First-principles data

Compound	Space group	System	Method	Remark	Result
Ge2Zn3O5	Cm, #8	-	DFT-r2SCAN	-	minimum optical phonon frequency ω_min at the Γ point (imaginary modes negative) 62.16 cm⁻¹
Al3RhIr2	Cmmm, #65	-	PET-OMat-S (machine-learned potential)	-	minimum optical phonon frequency ω_min at the Γ point (imaginary modes negative) 104.8 cm⁻¹
CuRb2Cs3Sb2	R-3m, #166	+4.5% shear strain between [0001] and [11-20]	DFT-PBEsol	-	minimum optical phonon frequency ω_min at the Γ point (imaginary modes negative) 31.70 cm⁻¹; average high-frequency dielectric constant 7.230; directionally averaged long-wavelength refractive index 2.689
AuV	Cmmm, #65	-	PET-OMAD-S (machine-learned potential)	-	minimum optical phonon frequency ω_min at the Γ point (imaginary modes negative) 35.83 cm⁻¹
W5V3	Im-3m, #229	-1.5% biaxial strain in the (110) plane	DFT-r2SCAN	-	minimum optical phonon frequency ω_min at the Γ point (imaginary modes negative) 150.6 cm⁻¹
BaMnO2	Cmcm	-	DFT-r2SCAN	-	minimum optical phonon frequency ω_min at the Γ point (imaginary modes negative) 69.07 cm⁻¹
IrRh2V	Ama2, #40	-	PET-OMat-S (machine-learned potential)	-	minimum optical phonon frequency ω_min at the Γ point (imaginary modes negative) 77.83 cm⁻¹
Pd3Rh2	I4/mmm, #139	on the lattice of Rh2Ni3	PET-OMat-S (machine-learned potential)	-	minimum optical phonon frequency ω_min at the Γ point (imaginary modes negative) 141.0 cm⁻¹
ZrHfSe2Te2	Cm, #8	+1.5% biaxial strain in the (100) plane	r²SCAN+D3(BJ)	-	minimum optical phonon frequency ω_min at the Γ point (imaginary modes negative) 60.49 cm⁻¹
Y4Te3SeS3	C2	-	DFT-PBEsol	-	minimum optical phonon frequency ω_min at the Γ point (imaginary modes negative) -32.59 cm⁻¹; average high-frequency dielectric constant 9.193; directionally averaged long-wavelength refractive index 3.032
Mg2Na2Si2O7	P-31m, #162	-	DFT-PBEsol	doubtful: two programs disagree under PBEsol	minimum optical phonon frequency ω_min at the Γ point (imaginary modes negative) -30.72 cm⁻¹
Hf2ZrN	Immm	-	DFT-PBEsol	-	minimum optical phonon frequency ω_min at the Γ point (imaginary modes negative) 116.7 cm⁻¹
Sn5S2Te3	Cm, #8	-	DFT (LDA)	-	minimum optical phonon frequency ω_min at the Γ point (imaginary modes negative) 31.35 cm⁻¹
Zr2SiGeO8	I-4m2, #119	-1% biaxial strain in the (110) plane	DFT-PBEsol	-	minimum optical phonon frequency ω_min at the Γ point (imaginary modes negative) 105.1 cm⁻¹; average high-frequency dielectric constant 4.334; directionally averaged long-wavelength refractive index 2.082
rhombohedral ZnIn2S4	R3m	+1.5% biaxial strain in the (0001) plane	r²SCAN+D3(BJ)	-	minimum optical phonon frequency ω_min at the Γ point (imaginary modes negative) 35.46 cm⁻¹
MgHf3N4	Pm-3m	+2.4% shear strain between [001] and [110]	DFT-HSE06	-	minimum optical phonon frequency ω_min at the Γ point (imaginary modes negative) 142.4 cm⁻¹